PET-OMat-S (machine-learned potential) gives Ga3AlP2SbAs (P1) a volume of 23.6 Å³/atom.